Calculations on the Pt-In-Ga compound PtInGa4 in P21/m, monoclinic with r2SCAN meta-GGA yield a number of electrons in occupied 4s states per Ga atom of 1.1, a gallium 4s band centre (filled states only, Fermi level at zero) of -6.27 eV, a number of electrons in occupied 4p states per Ga atom of 2.0 and a gallium 4p band centre (filled states only, Fermi level at zero) of -4.12 eV.